First-principles data

According to B1WC, AgGaSeSO8 (Cm) has a threshold energy for strong absorption (10 per micrometer) of 6.139 eV, a spectral reflectance at 589 nm of 7.420 %, a refractive index at 589 nm of 1.749, an imaginary part of the refractive index at 589 nm of 0.000, a refractive index at 193 nm of 2.043 and an imaginary part of the refractive index at 193 nm of 0.218. According to LDA, Sr3Cr2O8 (R-3m) (+1.5% [0001] uniaxial strain) has a DOS within ~0.4 eV of E_F of 0.393 states/eV per atom, a spin polarisation in the vicinity of the Fermi level of 92.12 % and a largest local spin magnetic moment μ_spin of 0.828 Bohr magnetons. At the r²SCAN level, Cd2SnGeP3As (Cm) shows a D_calc of 4.922 g/cm³ and an average nearest-neighbor distance of 2.440 Å. According to rSCAN, SnGe3Si6 (R3m) (remark: doubtful: the gap is so narrow that the bands may be inverted) has an electron effective mass m* of 0.28 m0.